Computed values

Compound	Symmetry	experimental value	Functional	Remark	Result
CdAu₂I₄ (cadmium gold iodide)	I-4, #82	-	HSE	-	calculated direct gap Eg^dir 1.94 eV; bandgap calculated with spin–orbit coupling (SOC) 1.68 eV; calculated minimum direct band gap with spin-orbit coupling 1.68 eV
La2Pd5	Cccm	-	r²SCAN	-	plasma frequency 2.63 eV; RMS Fermi velocity 4.09 ×10⁵ m/s; resistivity–mean free path product (ρλ) 31.7 ×10⁻¹⁶ Ω m²; minimum unscreened plasma frequency 1.96 eV; maximum plasma frequency 3.20 eV; ρλ along the most favorable axis 21.0 ×10⁻¹⁶ Ω m²
KMo5O13	P21	-	r2SCAN+U	-	average net Bader charge per K atom 0.90 e; average net Bader charge per Mo atom 2.68 e; average net Bader charge per O atom -1.10 e
intermetallic NiPd	R-3m, #166	-	r²SCAN	-	imaginary part of the interband dielectric function at 0.5 eV 33; imaginary part of the interband dielectric function at 0.75 eV 51; imaginary part of the interband dielectric function at 1 eV 51; imaginary part of the interband dielectric function at 1.25 eV 40; imaginary part of the interband dielectric function at 1.5 eV 35; imaginary part of the interband dielectric function at 2 eV 21
intermetallic Mg₂Ir₂Al	Immm, #71	-	r²SCAN	-	average Bader volume of Mg 5.8 Å3; average Bader volume of Ir 32.7 Å3; average Bader volume of Al 7.0 Å3
ScZrCoPt	F-43m	-	r²SCAN	-	net spin moment 0.00 μB/atom
Nb2NiS5	Cmcm	-	r2SCAN+rVV10	-	g(EF) 0.14 per eV per atom
antimony sulfochloride	Pnma, #62	-	r2SCAN+rVV10	-	magnitude of CQ(S) 9.83 MHz; highest nuclear quadrupole resonance frequency of sulfur 5.56 MHz; Vzz at the Cl nucleus -9.89 ×10²¹ V/m²; EFG asymmetry (Cl) 0.22; magnitude of CQ(Cl) 19.5 MHz; highest nuclear quadrupole resonance frequency of chlorine 9.84 MHz
α′-gallium sesquisulfide	Cc, #9	size of the birefringence 0.0239 (β, monoclinic, single crystal); Ga2S3 (γ, F-43m): electronic permittivity 5.8 (298 K, infrared reflectivity)	r2SCAN shifted to the HSE06 gap	-	refractive index n (λ → ∞) 2.36; high-frequency dielectric constant 5.57; real part of the complex refractive index at 589 nm 2.47; long-wavelength birefringence 0.006; birefringence at a wavelength of 589 nm 0.008; Abbe no. 16
Pd₂CuGe (palladium copper germanide)	Cmcm, #63	-	r²SCAN	-	calculated band gap 0.00 eV
La₂CoNiC (lanthanum cobalt nickel carbide)	P4/mmm, #123	-	r²SCAN	-	unscreened intraband plasma energy 3.11 eV; unscreened plasma energy (minimum over polarisation directions) 2.78 eV; lowest plasmon frequency 9.59 eV; plasmonic figure of merit −ε′/ε″ at 633 nm 0.14; solar energy absorption of an opaque layer 45 %; visible light transmission (VLT) through a 10 nm film 26 %
K3Tb3PaS8	R-3m	-	r2SCAN+rVV10	-	electron effective mass 0.85 mₑ
Dy₃NTe₃	P2₁/c, #14	-	r2SCAN+rVV10 shifted to the HSE06 gap	4f levels left out	calculated blueshift of the absorption onset from the bandgap 0.38 eV; direct absorption edge (α = 10 μm⁻¹) 2.44 eV; α_direct at λ = 589 nm 1.2 per μm; limiting efficiency of a 0.5-micrometre-thick solar cell based on the direct absorption spectrum 17.7 %
intermetallic Sc₃Pt₂Ga	P4/mmm, #123	-	r²SCAN	-	Vzz at the Ga nucleus 1.95 ×10²¹ V/m²; EFG asymmetry (Ga) 0.00; magnitude of CQ(Ga) 8.07 MHz; highest nuclear quadrupole resonance frequency of gallium 4.04 MHz
F₂O₄SeSr₂	C2/c, #15	-	r²SCAN	-	average net Bader charge per Sr atom 1.71 e; average net Bader charge per Se atom 2.97 e; average net Bader charge per O atom -1.17 e; average net Bader charge per F atom -0.85 e
GaPSSe₃	P1, #1	-	r2SCAN+rVV10	-	formation energy from the elements -0.39 eV/atom
intermetallic AgGa₈	I4/mmm, #139	-	r²SCAN	elastically unstable	C11 53.8 GPa; C12 66.9 GPa; C13 53.6 GPa; C33 85.8 GPa; C44 -4.9 GPa; C66 9.1 GPa
intermetallic SrAu₂GaAl	P4/nmm, #129	-	r²SCAN	-	formation energy from the elements -0.66 eV/atom
Rb₃PaU₃Se₈ (rubidium protactinium uranium selenide)	R-3m, #166	-	r2SCAN+rVV10	-	closest Pa–Se contact distance 2.89 Å; closest U–Se contact distance 2.95 Å; closest Rb–Se contact distance 3.43 Å
C₁₆H₁₄AuI₃N₂S₄	P2₁/m, #11	-	r2SCAN+rVV10	-	2p orbital population per N atom (occupied states) 3.0; N 2p-band center vs. VBM (occupied states) -6.80 eV; 1s orbital population per H atom (occupied states) 0.7; H 1s-band center vs. VBM (occupied states) -6.19 eV; 5d orbital population per Au atom (occupied states) 9.6; Au 5d-band center vs. VBM (occupied states) -2.68 eV
Ti4C2AsSe	P-6m2	-	r²SCAN	-	closest Ti–C contact distance 2.17 Å; closest Ti–As contact distance 2.61 Å; closest Ti–Se contact distance 2.61 Å
CaMg2(SO4)3	P63/m	-	r²SCAN	-	density-of-states mass of conduction electrons 0.69 mₑ; electron effective density of states (Nc) at room temperature 1.4e+19 per cm³; energy separation to the next conduction band 1.04 eV; effective hole mass 18 mₑ; mh* (DOS) 19 mₑ; effective density of states in the valence band at room temperature 2e+21 per cm³
Fr₃V₃O₈ (francium vanadium oxide)	P-3m1, #164	-	r2SCAN+U	-	distance to the convex hull 45 meV/atom; volumetric mass density 6.25 g cm⁻³; E_form (SOC) -2.360 eV/atom
V₂Cr₄Ga₃C₃ (vanadium chromium gallium carbide)	C2/c, #15	-	r²SCAN	-	g(EF) 0.51 per eV per atom